We ran r²SCAN+U on Pb$_{2}$Cu(PO$_{4}$)$_{2}$ (C2/m, #12) and found that its average net Bader charge per Pb atom is 1.54 e, its average net Bader charge per Cu atom is 1.28 e, its average net Bader charge per P atom is 3.85 e and its average net Bader charge per O atom is -1.51 e.